Q: What does r²SCAN give for Mg8InSn4 (space group Pm-3m)?
A: The electric field gradient (EFG) Vzz at magnesium nuclei is -0.69 ×10²¹ V/m², the electric field gradient asymmetry η at the magnesium nucleus is 0.00, the modulus of the magnesium nuclear quadrupole coupling e²Qq/h is 3.33 MHz, the highest Mg NQR frequency is 0.999 MHz and the electric field gradient (EFG) Vzz at indium nuclei is 0.00 ×10²¹ V/m².

Q: What does HSE give for FeAl2I8 (space group C2/m)?
A: The calculated minimum direct energy gap is 3.28 eV and the calculated band gap in the presence of spin-orbit coupling is 3.03 eV.

Q: What does HSE give for HfTe2 (hafnium ditelluride) (space group R-3m)?
A: The calculated band gap in the presence of spin-orbit coupling is 0.00 eV.

Task: estimate the r²SCAN result for the 193Ir Mössbauer spectrum of IrNi3 (space group I4/mmm).
Answer: δIS (Ir, rel. to Ir metal) 0.70 mm/s

Q: What does r²SCAN+rVV10 give for CuAg2SbSe4 (space group I-42m)?
A: The DOS(EF) is 0.12 per eV per atom.

Q: What does r²SCAN give for Sr2Mg4Ge3Si (space group P-4m2)?
A: The CIELAB lightness L* is 69, the CIELAB a* is -3, the b* value is -11 and the chroma in the CIE L*a*b* colour space is 11.

Task: estimate the r²SCAN result for In3ZnAu4Ba2 (space group P-4m2).
Answer: 5p-projected electron count per Ba site in the occupied bands 6.0, mean energy of the filled barium 5p states measured from the Fermi level -13.87 eV, 5d-projected electron count per Au site in the occupied bands 9.7, mean energy of the filled gold 5d states measured from the Fermi level -4.70 eV, 3d-projected electron count per Zn site in the occupied bands 10 and mean energy of the filled zinc 3d states measured from the Fermi level -7.43 eV

Task: estimate the r²SCAN result for AuPd3Ca2Si4 (space group P-4m2).
Answer: shear elastic modulus 45.3 GPa, modulus of elasticity in tension 120 GPa, ν 0.32, crystal density 6.64 g/cm³, inverse volume compressibility 112 GPa and universal anisotropic index 0.33